According to PET-MAD-S 1.6 (machine-learned potential), Se substituting for P (site 2 of 2) in MgP2 in Pna21 (1 in 16) has an energy of substitution of 0.49 eV.
At the optB86b-vdW level, Ti6SnGePt in P-6 shows an electronic DOS in a window of about ±0.4 eV centered on the Fermi energy of 1.077 states/eV per atom.
At the PET-MAD-S 1.6 (machine-learned potential) level, Ta2VMo3 in P4/mmm shows a bulk modulus B of 179 GPa.
According to r2SCAN, Si-site vanadium in chalcopyrite CdSiSb2 (sublattice concentration 1/8) has a lattice constant a of 6.383 Å, a c-axis length of 11.97 Å, an average distance from the impurity site to the 4 nearest atoms of 2.623 Å and a per-atom volume change ΔV/V0 of 0.434 %.
At the MS1 level, MgZn3SSe3(010) in Cm (10.0 Å thin film) shows an IP of 6.08 eV.
At the r2SCAN+rVV10 level, Ir2I5Br in Cm shows an alloy formation enthalpy from the C2/m parent compounds IrI3 and IrBr3 of 5.250 meV/atom.
At the r2SCAN+rVV10 level, the neutral point defect V_Y (5-fold site) in YC in C2/m (C-rich limit, 24-atom supercell) shows a defect formation enthalpy ΔHf of 2.95 eV.
At the HSE06 level, NaO3(010) in Imm2 (16.2 Å thin film) (remark: doubtful: it includes the strain energy of another functional's geometry) shows a specific surface energy of 0.53 J m-2.
At the HSE12s level, a (101) film of FePt4Pd (approximately 11 Å thick) shows a computed band gap of 0.00 eV.
According to PBEsol+DMFT, Ag2V3S6Te(10-10) in P-62m (9.4 Å thin film) has a highest long-lived on-site d-electron moment in the paramagnetic (PM) phase of 0.532 μ_B, a maximum short-time (τ = 0) d-shell moment of 1.839 μ_B and a m*/m_band of 1.493.
According to MACE-MPA-0 (machine-learned potential), CrRu2 in Pnma has an atomic volume of 13.3 A^3/atom.
At the HSE06 level, ScCuB in Cmcm shows an electronic DOS in a window of about ±0.4 eV centered on the Fermi energy of 0.257 states/eV per atom.